CH₃-functionalized α-cristobalite SiO₂(101) with 4.9 Si–CH₃ sites/nm², O atom (in O2; bonded to O, and to C of the surface) of reacted O2 (turned into CH3O2 (with CH3 from the slab, on Si)), coverage 0.61 per nm² by r2SCAN ΔSCF on r2SCAN+rVV10 geometries (remark: its lab check passed, but had no case like this; other products may be lower; less sure, as electrons probably drifted into a level that the hole pulls down) -> O 1s XPS binding energy referred to the vacuum level of the surface before adsorption and calibrated to a single measured peak 538.85 eV, O 1s core-level shift with respect to the substrate line 2.03 eV, O 1s final-state shift vs. the substrate line -0.12 eV